Computed values

We ran LDA on a sheet of 1T-VTe2 (P-3m1) (3 layers) and found that its magnetic moment is 0.0 μB/atom.
When B2CoFeNi2 (Fmm2) is calculated with LDA, the magnetic moment is 0.4 μB/atom.
We ran PBEsol on the (001) face of Co5Fe (P2/m) (6.0 Å thick film) and found that its magnetic moment is 1.9 μB/atom.
We ran PBE+D4 on a (101) film of CuO (about 8 Å thick, with Se for the outermost O) and found that its magnetic moment is 0.0 μB/atom.